DFT results

* shorted BaTiO3-based FeCAP (P4mm phase, (001) orientation) with Pt(001) electrodes, 17 cation planes thick, ending in BaO, fcc Pt strained to fit the film, abrupt single-domain model, with La in place of all the outermost cations at its top interface, polarized away from the top interface, planes counted from the interface that the polarization points away from: r2SCAN+rVV10 (remark: not checked against measurements) out-of-plane polar displacement of cations relative to anions in cation layer 13 0.14 Å, out-of-plane polar displacement of cations relative to anions in cation layer 14 0.15 Å, out-of-plane polar displacement of cations relative to anions in cation layer 15 0.14 Å, out-of-plane polar displacement of cations relative to anions in cation layer 16 0.14 Å, out-of-plane polar displacement of cations relative to anions in cation layer 17 0.16 Å
* a shorted capacitor of tetragonal (P4mm) PbZr0.5Ti0.5O3 (001) between Ir-ended IrAl(001) electrodes, 17 cation planes thick, ending in (Zr,Ti)O2, ordered alloy, CsCl-type IrAl strained to fit the film, abrupt single-domain model, planes counted from the interface that the polarization points away from: r2SCAN+rVV10 (remark: not checked against measurements; the electrode is strained by up to 5.7%) out-of-plane polar displacement of cations relative to anions in cation layer 13 0.31 Å, out-of-plane polar displacement of cations relative to anions in cation layer 14 0.42 Å, out-of-plane polar displacement of cations relative to anions in cation layer 15 0.31 Å, out-of-plane polar displacement of cations relative to anions in cation layer 16 0.37 Å, out-of-plane polar displacement of cations relative to anions in cation layer 17 0.32 Å
* shorted PbZr0.5Ti0.5O3-based FeCAP (P4mm phase, (001) orientation) with Cr(001) electrodes, 17 cation planes thick, ending in PbO, ordered alloy, bcc Cr strained to fit the film, abrupt single-domain model, planes counted from the interface that the polarization points away from: r2SCAN+rVV10 (remark: not checked against measurements) out-of-plane polar displacement of cations relative to anions in cation layer 13 0.49 Å, out-of-plane polar displacement of cations relative to anions in cation layer 14 0.37 Å, out-of-plane polar displacement of cations relative to anions in cation layer 15 0.44 Å, out-of-plane polar displacement of cations relative to anions in cation layer 16 0.43 Å, out-of-plane polar displacement of cations relative to anions in cation layer 17 0.02 Å
* a shorted capacitor of tetragonal (P4mm) PbZr0.5Ti0.5O3 (001) between V(001) electrodes, 17 cation planes thick, ending in PbO, ordered alloy, bcc V strained to fit the film, single domain, planes counted from the interface that the polarization points away from: r2SCAN+rVV10 (remark: not checked against measurements; the electrode is strained by up to 5.3%; an interface reacted) out-of-plane polar displacement of cations relative to anions in cation layer 13 0.47 Å, out-of-plane polar displacement of cations relative to anions in cation layer 14 0.36 Å, out-of-plane polar displacement of cations relative to anions in cation layer 15 0.43 Å, out-of-plane polar displacement of cations relative to anions in cation layer 16 0.39 Å, out-of-plane polar displacement of cations relative to anions in cation layer 17 0.20 Å